First-principles data

- clean wurtzite ZnO(10-10), surface Zn atom (bonded to 3 O, and to F of the adsorbate; level with the adsorbate-free surface's top heavy atom) beside reacted ClF3 (split into ClF2 (on O and Zn) and F (on Zn)), adsorbate coverage of 0.75 per nm²: r2SCAN ΔSCF on r2SCAN+rVV10 geometries (remark: its lab check passed, but had no case like this; its calibration, in a metal, may not carry over; other products may be lower) core-level Zn 2p3/2 binding energy (from the vacuum level of the adsorbate-free surface, calibrated to one measured line) 1026.26 eV